Computed values

We ran DFT-HSE06 on Hf substituting for Zn in cubic Zn4SeS3 (No. 215) (ordered alloy) (remark: spin-orbit coupling matters here, and is left out; less sure for a partly filled d or f shell; the host's gap may be too narrow) and found that its transition level ε(+2/+1) measured from the VBM is 2.01 eV, its transition level ε(+2/+1) measured down from the CBM is 1.02 eV, its transition level ε(+1/0) measured from the VBM is 2.66 eV and its transition level ε(+1/0) measured down from the CBM is 0.37 eV. We ran ωB97M-V/SMD//B3LYP-D4 on the combined attack of HF and H3O⁺ on a Ge(OH)-OGeOH cluster representing GeO with Ge–O bond rupture in aqueous medium (with 3 extra water molecules treated explicitly, 1 mol L⁻¹ preassembled etchant, via an associative pathway) (remark: this method missed its lab check) and found that its electronic energy of INT1 (adduct) relative to the isolated reactants is -97.8 kJ/mol, its electronic energy of the second transition state relative to the separated reactants (Ge-F forms, Ge-O breaks and H transfer) is -70.6 kJ/mol, its E_elec rel. to isolated reactants (2nd intermediate, adduct) is -108.5 kJ/mol, its E_elec(TS3, H transfer) − ΣE_elec(isolated reactants) is -102.9 kJ/mol, its electronic energy of the third intermediate (an adduct) with respect to the isolated reactants is -115.6 kJ/mol and its electronic energy of the fourth transition state relative to the separated reactants (Ge-O forms and Ge-O breaks) is -97.8 kJ/mol. When 2H-phase WS2 (P63/mmc) with 6.25% substitution of Cl for S (dopant density 2.3×10²¹ cm⁻³) (bulk vdW solid, neutral dopant array, undoped-host lattice parameters from r2SCAN+rVV10, site point group 3m) is calculated with r²SCAN on r²SCAN+rVV10 geometries (remark: the same calculation in HSE06 missed its lab check; another form is close in energy, and other methods may prefer it), the relative SOC correction to m_opt for the undoped host with rigid bands at the same electron concentration n is 14 %. We ran DFT-HSE06 on N on O's site with added H near the interface of amorphous Al2O3 on amorphous In3GaZn2O8 (6.9 Å into the amorphous In3GaZn2O8 from interface 1) (remark: one site in one model; a metastable level; the glass itself may hold the carrier; includes a wider rearrangement of the stack; this method missed its lab check) and found that its thermodynamic transition level ε(+4/+3) relative to the valence band maximum of amorphous In3GaZn2O8 is 1.72 eV. We ran r²SCAN on HSE06 geometries on the B-Li pair (B_Mg–Li_Mg) in rock-salt MgO (charge +1, spin 1/2, about Cs symmetry, nucleus: O with 6 Mg at 2.09 to 2.13 Å, 2.94 Å from the atom with the most spin, mean of 2 alike) (remark: HSE06, which gave the structure, may spread the hole too far) and found that its electric quadrupole interaction constant eQV_zz/h of O-17 is -0.76 MHz and its N↑ − N↓ in the atom's Voronoi cell is 0.039 electrons. When the F-H pair (F_O–H_i) in o-HfO2 (No. 29) (charge -2, at a 3-fold site of O, C1 symmetry, local vibrational mode: the highest of 3) is calculated with DFT-r2SCAN, the harmonic wavenumber ν̃ is 1731 1/cm, the vibrational wavenumber in the harmonic approximation using a cell with 96 sites and a single k point is 1743 1/cm and the harmonic frequency with the defect's H replaced by D is 1233 1/cm. We ran DFT-r2SCAN on Si-for-Cu substitution at the coincidence-site-lattice interface of θ-CuAl2(001) (Al-terminated) and TaN(0001) (WC-type, Ta-terminated) (areal solute density 1/1.08 nm⁻², commensurate 3:15 surface cells, θ = 15°, ε(TaN) = 0.1%, -3.7%) (remark: not checked against measurements; an idealized interface, with no sites tried inside the TaN) and found that its energy of the solute at its most stable segregation site minus that on a substitutional site in bulk CuAl2 is -0.35 eV. When an intermediate in the addition reaction MoOCl3 + BCl3 → Mo(BCl2O)Cl4 in the gas phase (doublet, with both the old and the new bonds) is calculated with PW6B95-D3(BJ)//ωB97X-D3(BJ) (remark: not checked against measurements), the enthalpy change from the free reactants at 298 K is -20.2 kJ/mol.